We ran PBEsol on the Bi$_\text{Y}$ defect (site 2 of 2) in Y$_2$MnSnO$_6$ in R3 (1 in 8) and found that its cell spin magnetic moment is 20 μB and its maximum local spin moment is 3.981 μB. We ran HSE06 on the (100) surface of KAg3Te2 in C2/m (15.7 Å film) and found that its calculated VBM–CBM gap is 0.89 eV.